r2SCAN on HSE06 geometries run on monoclinic zirconium(IV) oxide, complex formed by nitrogen substituting for oxygen and nitrogen substituting for oxygen, charge +2, spin 1, on the O site with 3 Zr at a mean 2.09 Å and the O site with 3 Zr at a mean 2.09 Å, about C1 symmetry, nucleus: Zr with 5 O at 2.03 to 2.17 Å and 2 N at 2.23 to 2.38 Å, 2.23 Å from the atom with the most spin (remark: the ground state is unsure; the sign means little, as η is near 1) finished: quadrupole interaction constant eQV_zz/h for zirconium-91 = 40.4 MHz
ωB97M-V//r2SCAN+rVV10 run on bulk La2O3 (space group P-3m1), etch reaction 1/2 La2O3(s) + 3 HCl(g) + 2 CO(g) → LaCl3(CO)2(g) + 1.5 H2O(g) (remark: only r2SCAN+rVV10 has a lab check's verdict; the last uptake includes an O atom's return to its site) finished: overall energy of reaction per atom etched = -0.23 eV
r2SCAN+rVV10 run on α-cristobalite SiO2(101) with 4.9 single silanols per nm², band of the O-H stretch of weakly hydrogen-bonded OH bonded to Si (the higher in wavenumber of 2 such; 3 modes per cell) at the reacting site before the step O-H* + Si(nPr)(OMe)3 → O-Si(nPr)(OMe)2* + MeOH, 1.6 nm² cell (remark: such values missed their lab check in r2SCAN+rVV10; rough for a hydrogen-bonded group) finished: 0→1 transition wavenumber (Morse oscillator estimate) = 3582 cm⁻¹
rev-vdW-DF2 run on SiH2I adsorbed on Si-terminated NiSi2(111) precovered with 15.6 Si per nm², 1.15 nm² cell (remark: the surface itself rearranges; the layer rearranges into a lower form than its reference) finished: adsorbate net charge from Bader charge analysis = -0.02 e, ΔΦ (after minus before adsorption) = -0.30 eV, harmonic ν_max of the adsorbate = 2162 cm⁻¹
r2SCAN+rVV10 run on short-circuited TiN(111)/Pca2_1-Hf₀.₅Zr₀.₅O₂(001)/TiN(111) heterostructure with each electrode terminated by its Ti plane, 8 cation planes thick, ordered alloy, rock-salt TiN strained to fit the film, abrupt single-domain model, polarization counted from cubic fluorite, with 1/2 H added for each outermost cation at its top interface, polarized toward the top interface, at the interface that the polarization points away from (remark: not checked against measurements) finished: N_contacts/A for Hf(film)–Ti(electrode) = 13.9 per nm², shortest Hf(film)–Ti(electrode) distance = 2.95 Å, mean separation of film Hf and electrode Ti atoms in contact across the interface = 3.47 Å
ωB97M-V//ωB97X-D3(BJ) run on product complex for the gas-phase ligand-exchange reaction WO(C₂H₅)F₃ + Zn(C₂H₅)₂ → WO(C₂H₅)₂F₂ + Zn(C₂H₅)F, in the singlet electronic state (remark: not checked against measurements) finished: enthalpy relative to the separated reactants at 298 K = -72.5 kJ/mol
ωB97M-V/C-PCM//B3LYP-D4 run on Si-H bond cleavage in SiH(GeH₃)(OH)-H (SiGe cluster model) by aqueous HF₂⁻, associative pathway, 3 additional explicit waters, etchant concentration 1 mol/L (remark: this method missed its lab check) finished: Gibbs energy of activation at 25 °C taken as the largest increase from the reactants or any preceding minimum = 55.3 kJ/mol, decadic logarithm of the Eyring–Polanyi rate per bond in s⁻¹ at 25 °C with etchant at 1 mol dm⁻³ = 3.1
r2SCAN+rVV10 run on one Hf atom on free-standing monolayer 1H-MoTe2 with one Te vacancy in the upper face (remark: not checked against measurements; assumes that the spin changes freely; leaving the opening costs more) finished: penetration barrier from above, relative to the landing site = 2.21 eV, through-layer migration barrier for an atom landing on the lower face, relative to its landing site = 2.19 eV
PBEsol on HSE06 geometries run on beta-gallium sesquioxide, complex formed by zinc substituting for gallium and magnesium substituting for gallium, charge -1, spin 1/2, on the Ga site with 4 O at a mean 1.84 Å and the Ga site with 6 O at a mean 2.00 Å, about C1 symmetry, nucleus: Ga with 6 O at 1.94 to 2.10 Å, 3.4 Å from the atom with the most spin (remark: the isotropic part lacks core polarization) finished: isotropic hf interaction constant a of ⁶⁹Ga = -14.7 MHz, axial hyperfine coupling constant b of ⁶⁹Ga (with A∥ = a + 2b) = 0.33 MHz
LAK on r2SCAN geometries run on amorphous oxide of In and Ga in the atomic ratio 1:2, O atom (bonded to 4 Ga; 3.45 Å from the defect) at interstitial H (charge +1; as a hydroxyl; nearest metals Ga at 2.5 Å, In at 2.6 Å, Ga at 2.6 Å, In at 2.7 Å and In at 2.9 Å) (remark: such values missed their lab check; a learned potential made the glass) finished: ¹⁷O QCC (C_Q) = -3.06 MHz
rev-vdW-DF2 run on breakdown of Ir(CH₂CHCH₂)₃ already adsorbed on iridium (100) into Ir(CH₂CHCH₂)₂* and CH₂CHCH₂* (remark: this method missed its lab check) finished: activation barrier relative to the adsorbed reactant = 0.59 eV, transition-state energy referenced to the vapor-phase reactant = -1.20 eV
PBEsol on r2SCAN geometries run on iridium monosilicide (space group Pnma, orthorhombic), lithium substituting for iridium, element-rich limits at μi = μi(pure element) or where a vacancy formation energy reaches zero, other compounds neglected (remark: not checked against measurements) finished: solution energy of Li under Ir-rich conditions, relative to bulk Li = 0.52 eV, solution energy of Li under Si-rich conditions, relative to bulk Li = -0.94 eV
rev-vdW-DF2 run on pristine (111) facet of Rh, ordered monolayer of the thiol C12H10S (R-SH → RS* + ½ H2, R = biphenyl-4-yl), packing density 4.6 molecules/nm², 2 per supercell (remark: not checked against measurements) finished: grafting energy per molecule from the vapour onto the ungrafted surface (favourable when negative) = -2.36 eV, energy change per unit area on reaction of the gas with the uncoated surface (negative if energy is released) = -10.8 eV/nm², φ (uncoated substrate) = 5.46 eV
r2SCAN molecular dynamics run on F-passivated 2×1 Si(100) surface with each dimer atom capped by a single F, recoil ejection of SiF from the surface, kick 50° from the outward normal at a random open azimuth to the group SiF as a whole, which has 3 Si-Si bonds to the surface and whose Si lies 1.51 Å below the highest atom, 1.18 nm² cell at 0 K, one trajectory after a recoil of 7.925 eV, the departing fragment being the kicked atoms with any ligands that hung on them, less any that have broken away (remark: may be off, as the trajectory didn't conserve energy well) finished: surface-normal kinetic energy of the escaping fragment at 226.94 fs = 0.23 eV, surface-normal kinetic energy of the escaping fragment at 282.51 fs = 0.26 eV
r2SCAN-D4//ωB97X-D3(BJ) run on gas-phase dissociative electron attachment e⁻ + LaCp2H → LaCpH + Cp⁻ (remark: not checked against measurements) finished: 0 K thermochemical limit for the reaction = 2.41 eV
DFT (r2SCAN) run on crystalline InAlP₂ (P-4m2) with 3.4×10²⁰ cm⁻³ of Si impurities at 3.12% Al-site occupancy, ordered alloy, neutral dopants in a periodic supercell, undoped r2SCAN lattice parameters, -42m site symmetry (remark: not checked against measurements) finished: mean Si nearest-neighbour bond length = 2.305 Å, Si off-centering distance = 0.00 Å, average distance from the original host atom to its nearest neighbors before substitution = 2.389 Å
RPBE-D3//r2SCAN+rVV10 run on WF₆ on GaAs(100)-(2×2) whose top layer is As dimers, each capped by one H, molecular adsorbate, areal density 0.78 nm⁻² (remark: not checked against measurements) finished: adsorption energy, defined as E(adsorbate/surface) − E(surface) − E(free adsorbate) = -0.14 eV
PBEsol on r2SCAN geometries run on Ta₂AlC (space group P6₃/mmc, hexagonal), cadmium diffusing by the vacancy mechanism, substitutional on the Al site, paired with V_Al (remark: not checked against measurements) finished: Eb(solute–vacancy), with Eb > 0 for attraction = -0.03 eV
DFT (r2SCAN) run on amorphous indium gallium zinc oxide with an atomic ratio of In:Ga:Zn = 2:1:1, O atom (bonded to 2 In and 2 Ga; 3.64 Å from the defect) at an O vacancy holding one H (charge -1; as H on metal; the missing O was bonded to 2 In and 1 Ga; nearest metals In at 2.0 Å, In at 2.1 Å, Ga at 2.1 Å, Zn at 2.7 Å and Zn at 3.2 Å) (remark: such values missed their lab check; a learned potential made the glass; it may ionize in a larger cell; metals trap two of the electrons, and in HSE06 such forms are almost never as stable as charge +1) finished: ¹⁷O QCC (C_Q) = -2.80 MHz, asymmetry parameter η of the electric field gradient tensor = 0.75
r2SCAN+rVV10 run on parallel bilayer of MgBr2 on GaSe with its upper layer shifted 5/12 of the cell's long diagonal from AbbA AbC stacking, letters read from the bottom, capitals for anions, all layers strained to one lattice, AbbA BcA stacking at 1/3 (remark: not checked against measurements) finished: stacking energy relative to AbbA BcA = 6.58 meV per unit cell, vdW gap d_vdW (atomic plane to atomic plane) = 3.391 Å, Δφ (electrostatic potential in vacuum, above minus below) = 95.6 mV
r2SCAN+rVV10 on rev-vdW-DF2 geometries run on fully OH-capped 4H-SiC(0001) surface, one OH per topmost Si, ordered monolayer of the aminosilane C6H17NSi (O-H* + R-SiMe2(NMe2) → O-SiMe2R* + HNMe2, R = ethyl), packing density 2.44 molecules/nm², 1 per supercell (remark: this kind of calculation missed its lab check; on the hexagonally stacked one of this polytype's two terraces; such changes were mostly too negative; the uncoated slab has two close forms, which differ in work function) finished: change in work function after coating, taken as the vacuum-level step with band bending neglected = -0.15 eV
DFT-PBEsol run on polar orthorhombic ZrO₂ (space group 29) with cation-site Al at 12.5% and compensating O vacancies on 3.12% of the O sublattice, epitaxial constraint: polar phase (111), biaxial strain +2%, orientation of lowest energy for this phase, 1 SQS, Zr₂₈Al₄O₆₂ (remark: not checked against measurements; the polar phase is strongly distorted; the best-oriented polar phase is strongly distorted) finished: energy relative to the polar o-phase (Pca2_1) film = -0.5 meV per formula unit
harmonic transition-state theory on RPBE//rev-vdW-DF2 run on step Ru(acac)3* → Ru(CH₃C(O)CHC(CH₂)O)(acac)2* + H* on the (101̄5) face of ruthenium precovered by 5.9 O atoms per nm², 1.69 nm² cell, acac: acetylacetonate (remark: the layer rearranges into a higher form than its reference, and a lower one may exist; the search may have missed a lower arrangement of the layer; may be too fast, as any rise to the separated fragments isn't counted) finished: decadic logarithm of the reactive sticking coefficient at 300 °C in the absence of blocking by the layer = -30.6
HISS run on substitutional titanium (Ti_Al) with additional hydrogen near the a-Al₂O₃/a-InGaZnO₄ heterointerface, 1.3 Å from interface 1 on the amorphous Al₂O₃ side (remark: one site in one model; not checked against measurements) finished: hydrogen binding energy (positive when bound, relative to the free atom) for a charge-conserving reaction at q = 0 = 0.59 eV